DFT results

With DFT-r2SCAN, we obtain for Co segregant at the N-terminated Rh(111)/WC-type TaN(0001) coincidence interface (1 solute per 1.00 nm², 16:13 surface unit cell match, twist angle 13.9°, TaN strain 1.5% and 1.5%) (remark: not checked against measurements; an idealized interface, with no sites tried inside the TaN; the host has moments that may be an artifact; the fracture surfaces are metastable) a free-surface segregation energy from a substitutional site in bulk Rh (negative if bound) (solute on the Rh fracture surface) of -0.23 eV. With DFT-r2SCAN, we obtain for interfacial Pt in the Rh(111)/Al$_{2}$O$_{3}$(0001) coincidence interface (alpha polymorph of Al$_{2}$O$_{3}$, Al-terminated) (1 solute per 0.75 nm², 3:1 surface unit cell match, twist angle 30°, Al$_{2}$O$_{3}$ strain -2.2% and -2.2%) (remark: not checked against measurements; an idealized interface, with no sites tried inside the Al2O3; the cell's two interfaces act on each other across the thin layer; the host has moments that may be an artifact) a free-surface segregation energy from a substitutional site in bulk Rh (negative if bound) (solute on the Rh fracture surface) of -0.36 eV.